First-principles data

compound  system  functional  angle between two Ir–N bonds [degrees]
gaseous Ir(Me-amd)(C2H4)2  name: (N,N'-dimethylacetamidinato)bis(ethylene)iridium  ωB97X-D3(BJ)  63